DFT results

Formula & Symmetry & System & Theory & Remark & Result \\
\hline
Sn$_{5}$ZnO$_{6}$ & #25 & - & PBE+D3(BJ) & - & hole conductivity effective mass (directional harmonic mean) 1.067 m_e \\
BaTiO$_{2}$S & #6 & - & DFT (PBEsol) & - & hole conductivity effective mass (directional harmonic mean) 0.708 m_e \\
BiSbS$_{3}$ & - & 2D sheet & DFT-LDA & - & hole conductivity effective mass (directional harmonic mean) 1.128 m_e \\
TiSi$_{3}$O$_{8}$ & #12 & +2.25% equibiaxial strain in (010) & LAK & - & hole conductivity effective mass (directional harmonic mean) 1.723 m_e \\
Cu$_{2}$GaAlO$_{4}$ & #10 & - & mBJ & doubtful & hole conductivity effective mass (directional harmonic mean) 1.317 m_e \\
Cs3AuS & P63/mmc & - & DFT (PBE) & - & hole conductivity effective mass (directional harmonic mean) 3.393 m_e \\
lithium orthogermanate & #63 & - & DFT (PBEsol) & - & hole conductivity effective mass (directional harmonic mean) 1.911 m_e \\
ilmenite-type lithium metaarsenate & - & - & DFT (PBEsol) & doubtful & hole conductivity effective mass (directional harmonic mean) 3.089 m_e \\
SrCaSn$_{2}$O$_{6}$ & #123 & - & DFT (PBE) & doubtful & hole conductivity effective mass (directional harmonic mean) 1.016 m_e \\
layered perovskite LiLaNb$_{2}$O$_{7}$ & #119 & - & DFT (PBEsol) & - & hole conductivity effective mass (directional harmonic mean) 1.503 m_e \\
rutile germanium(IV) oxide & - & - & RPBE & - & hole conductivity effective mass (directional harmonic mean) 1.386 m_e \\
InGaO$_{3}$ II & - & -4.5% equibiaxial strain in (11-20) & DFT (PBE) & - & hole conductivity effective mass (directional harmonic mean) 1.511 m_e; energy relative to the unstrained structure 37.82 meV per atom; average in-plane stress (tensile positive) -10.71 GPa \\